lithium oxide (Li2O) in Fm-3m, +4.5% uniaxial deformation along [111]
functional: r²SCAN
hole effective mass (harmonic mean over directions): 1.441 m_0

ClF5Sn2 in I4mm
functional: DFT-LDA
hole effective mass (harmonic mean over directions): 0.916 m_0

AlHSSi2 in P3m1
functional: TASK
hole effective mass (harmonic mean over directions): 0.284 m_0

potassium calcium bismuth arsenide (K4Ca4Bi3As) in I4mm
functional: r²SCAN
remark: doubtful
hole effective mass (harmonic mean over directions): 3.791 m_0

Ga3InS2Te4 in P1
functional: TASK
hole effective mass (harmonic mean over directions): 0.543 m_0

Ag2AsK2PRb2 in Pm
functional: r²SCAN
remark: doubtful: two programs disagree under PBEsol
hole effective mass (harmonic mean over directions): 2.747 m_0

NaBi2TaO6 in R3
functional: GGA-PBEsol
remark: doubtful
hole effective mass (harmonic mean over directions): 2.488 m_0

Ga2S2Se3 in Cm
functional: r2SCAN+D3(BJ)
hole effective mass (harmonic mean over directions): 0.375 m_0
maximum zone-centre vibrational frequency of the computational cell: 348.5 1/cm

Cd3HgSeTe5Zn2 in Cm
functional: HSEsol
hole effective mass (harmonic mean over directions): 0.215 m_0
mixing energy relative to Cd3HgZn2Te6 and Cd3HgZn2Se6 in the Cm structure: 8.342 meV per atom

KNa2RbTe4Zr in P2
functional: GGA-PBEsol
hole effective mass (harmonic mean over directions): 0.861 m_0

Ga4GeS2Si in I-4
functional: mBJ
remark: doubtful
hole effective mass (harmonic mean over directions): 0.502 m_0

O6S2SiSn6 in R3m
functional: rVV10
remark: doubtful
hole effective mass (harmonic mean over directions): 1.289 m_0